Calculated properties

Po3Se (space group Im-3m)
functional: DFT-PBEsol
remark: doubtful
mixing energy relative to Po and Se in the Pm-3m structure: 31.72 meV per atom